Crystal; Space group; Case; Method; Remark; Average electron effective mass [m_0]
Ba3MoO6; C2/m; -; DFT (LDA); -; 0.73
Mg5BeS3Se3; P3m1; -; MS1; -; 0.27
Ag2CuRbSe2; C2/m; -; DFT-HSE06; -; 0.41
3R-AgInO2; -; shear strain of +1.2% between the [11-20] and [0001] directions; DFT-r2SCAN; -; 0.31
C4H6O2; P21/c; P = 3 GPa; rMS-RPBEl; doubtful; 6.43
CaSe3Sr2; Cmcm; -; DFT-r2SCAN; doubtful; 0.55
monoclinic CaO5Si2; -; -; PBEsol+D3; -; 0.44
LiS2Yb; R-3m; -; DFT-HSE06; -; 0.42
monoclinic Cu2S3Si; -; +1.5% (001) biaxial strain; DFT-PBEsol; -; 0.20
La2NiO6Zn; R-3; -; rSCAN; -; 1.31
KLaSn2O6; P4/mmm; +2.4% uniaxial strain along [100]; vdW-DF-cx; -; 0.16
Ge3O8Zn2; C2/m; -; DFT-r2SCAN; -; 0.28
InSbF6; C2/m; -1.5% uniaxial strain along [100]; DFT (LDA); -; 0.51
Br2I2OW; P1; -; r2SCAN+rVV10; -; 0.49
As3Li4PSr4; Pm; P = 3 GPa; PBEsol+D3(BJ); -; 0.52
orthorhombic perovskite GeMgO3; -; -; DFT-PBEsol; -; 0.38
CaF6LiLu; P3; uniaxial strain ε = -0.8% along [1-100]; DFT-r2SCAN; doubtful: the differences between the cells may be largely numerical noise or rounding; 0.58
CCl2La2; P-3m1; in the Gd2CCl2 lattice; TASK; -; 0.52
O9Pb3Ti2Zr; Pm; -; DFT-PBEsol; doubtful; 1.00
C8H2Cl4O4; C2/m; at 4.5 GPa; HSE06+D3; doubtful; 1.95
O8TiZr3; Pmm2; -; DFT-r2SCAN; doubtful; 2.68
Cs2InF5; P4/mmm; -; DFT-HSE06; -; 0.57
BCuHgSe4Zn; I-4; uniaxial strain ε = -0.5% along [100]; DFT-HSE06; -; 0.13
InB2N3; P63/m; -; DFT (LDA); -; 0.29